1. Mg₂Al₂Te₂S₃ (P3̄m1), mobile holes (h⁺): HSE06 + SOC thermoelectric power (TEP) at 900 K with doping of 1e+18 per cubic centimetre 552 μV K⁻¹, thermoelectric power (TEP) at 900 K with doping of 1e+19 per cubic centimetre 356 μV K⁻¹, thermoelectric power (TEP) at 900 K with doping of 1e+20 per cubic centimetre 171 μV K⁻¹, thermoelectric power (TEP) at 900 K with doping of 1e+21 per cubic centimetre 56 μV K⁻¹